Task: estimate the rVV10 result for an I_S center (site 1 of 4) in 6R-TaS2 (25% I).
Answer: mean density of states in a window of roughly ±0.4 eV centred on E_F 0.588 states/eV per atom

Task: estimate the TM result for a neutral Vac_Se center (site 4 of 4) in TaPt3S4Se4 (P3m1, #156) (36-atom cell).
Answer: mean density of states in a window of roughly ±0.4 eV centred on E_F 0.313 states/eV per atom

Q: What does GGA-PBEsol give for Zr3CN (R3m, #160) (remark: doubtful: the average over energy may be far from the value at the Fermi level itself, and can even change the other way)?
A: The mean density of states in a window of roughly ±0.4 eV centred on E_F is 0.546 states/eV per atom.

Task: estimate the TM result for PdIn (Pm-3m, #221).
Answer: mean density of states in a window of roughly ±0.4 eV centred on E_F 0.340 states/eV per atom

Task: estimate the r²SCAN result for Ag substituting for Rh in YRh4B4 (P42/nmc) (6.25% Ag).
Answer: mean density of states in a window of roughly ±0.4 eV centred on E_F 0.368 states/eV per atom

Task: estimate the r²SCAN+SOC result for Ti5Mo3N4 (Pmm2, #25).
Answer: mean density of states in a window of roughly ±0.4 eV centred on E_F 0.608 states/eV per atom

Q: What does GGA-PBEsol give for a neutral Vac_Sn center in SrAg6Sn2 (P4/mmm, #123) (36-atom cell)?
A: The mean density of states in a window of roughly ±0.4 eV centred on E_F is 0.352 states/eV per atom.

Q: What does GGA-PBEsol give for a neutral Vac_Y center (next to 3 Al, 1 Ga and 7 Y) in Y8GaAl2 (P-1, #2) (33-atom cell) (remark: doubtful: it relaxed to a cell whose proportions differ from the given one's by over 8%)?
A: The mean density of states in a window of roughly ±0.4 eV centred on E_F is 1.077 states/eV per atom.